Simulation summary

With r2SCAN meta-GGA, we obtain for Se in dilute solid solution in orthorhombic ordered Zr0.25Ti0.75N (Cmmm) a heat of solution of Se on N's site of 1.50 eV, a heat of solution of Se on N's site at saturation of 3.62 eV and a change of volume by one atom of Se on N's site of 15.4 Å³.